First-principles data

crystal, symmetry, measured, theory, result
BaAcBS₄, P2₁/m, -, r2SCAN, m_e* (DOS) 1.4 mₑ; effective conduction band density of states (300 K) 4.1e+19 cm⁻³; E_CB2 − E_CB1 0.53 eV; effective mass of holes 0.89 mₑ; density-of-states mass m_d* for holes 1.8 mₑ; VB effective density of states at room temperature 6e+19 cm⁻³
ScTi₂Te₄, C2/m, -, r²SCAN+rVV10, magnetic moment 0.00 μB per atom
C15H14N4O, P-1, -, r²SCAN + SOC, spin splitting ΔE_VB 0.00 meV; linear spin-splitting coefficient for holes 0.00 eV Å; conduction band spin-splitting energy 0.00 meV; conduction-band spin-splitting coefficient α 0.00 eV Å
KAgFeBr₅, C2/c, -, HSE06, calculated band-gap energy 1.71 eV
Fr₃Am(PO₄)₂, P3̄m1, -, HSE06, calculated band-gap energy 3.54 eV
C₉H₁₀ClFO₂S, P1̄, -, r²SCAN + SOC, spin splitting ΔE_VB 0.00 meV; linear spin-splitting coefficient for holes 0.00 eV Å; conduction band spin-splitting energy 0.00 meV; conduction-band spin-splitting coefficient α 0.00 eV Å
Ta₄NbSn, C2/m, -, r2SCAN, ρλ along the worst axis 21.4 ×10⁻¹⁶ Ω m²
DyPt₃B, P4mm, -, r2SCAN, interband contribution to ε_2 at 0.5 eV 12; interband contribution to ε_2 at 0.75 eV 27; interband contribution to ε_2 at 1 eV 30; interband contribution to ε_2 at 1.25 eV 30; interband contribution to ε_2 at 1.5 eV 33; interband contribution to ε_2 at 2 eV 35
K₂CoF₄, C2/m, K2CoF4 (I4/mmm): density 3.22 g/cm³, r²SCAN+U, G 24.1 GPa; Young's modulus E 62.8 GPa; lateral contraction ratio ν 0.30; ρ_calc 3.29 g/cm3; bulk modulus under hydrostatic loading 53.2 GPa; universal anisotropic index 0.52
Ca₄YZn₅, P4/mmm, -, r2SCAN, plasma energy 4.91 eV; √⟨v_F²⟩ 6.01 ×10⁵ m/s; ρ·λ 13.0 ×10⁻¹⁶ Ω m²; minimum plasma energy ħω_p 4.54 eV; largest principal plasma frequency 5.09 eV; ρ_0λ along the best axis 12.0 ×10⁻¹⁶ Ω m²
CaMg₄Pd₅, P4/mmm, -, r2SCAN, number of electrons in occupied 4d states per Pd atom 9.7; centroid of the occupied Pd 4d PDOS (E_F = 0) -3.11 eV
MgPtSn2, Cmcm, -, r2SCAN, average net Bader charge per Mg atom 1.56 e; average net Bader charge per Pt atom -1.85 e; average net Bader charge per Sn atom 0.14 e
AcAg₂Zn₃, P6/mmm, -, r2SCAN, ρλ along the worst axis 13.1 ×10⁻¹⁶ Ω m²
Cs₂NbI₂Cl₄, I4/mmm, -, HSE06, calculated band-gap energy 1.16 eV
Ca₂Pt₄CuGa₃, P4̄m2, -, r2SCAN, G 33.5 GPa; Young's modulus E 92.0 GPa; lateral contraction ratio ν 0.37; ρ_calc 10.3 g/cm3; bulk modulus under hydrostatic loading 120 GPa; universal anisotropic index 0.31
Ba₃InAs₃, Pnma, -, r²SCAN+rVV10, shortest In–As bond length 2.67 Å; shortest Ba–As bond length 3.21 Å